DFT results

V3Cr4W (Im-3m, No. 229) by MACE-MPA-0 (machine-learned potential) -> G_H 109.1 GPa, E_Hill 290.4 GPa, C11 507.9 GPa, C12 175.9 GPa, C44 81.81 GPa, maximum zone-centre phonon frequency ω_max of the modelled cell 346.8 cm⁻¹